First-principles data

At the r2SCAN meta-GGA level, NbVReMoB4 in Cm (1 + 1 superlattice) shows a Mo–neighbour distance averaged over the 7 closest atoms of 2.349 Å and a Re–neighbour distance averaged over the 7 closest atoms of 2.347 Å.